Calculated properties

1. tungstenite (WS2) in P63/mmc, H at an interstitial site: DFT-HSE06 (remark: a charge may not be stable; not checked against measurements) zero-phonon transition energy for hole capture by the q = 0 defect 1.00 eV, relaxation energy E_rel (hole capture, initial charge 0) 0.70 eV, ⟨ħω⟩ (h⁺ capture, initial q = 0) 52 meV, lower bound on the Huang–Rhys factor S for hole capture in charge state 0 13.4, classical activation barrier to radiationless hole capture at a centre of charge 0 0.03 eV